DFT results

Formula  Space group  Functional  Debye temperature (elastic) [K]
ZrTiGe₂O₈  No. 71  r2SCAN meta-GGA  713.6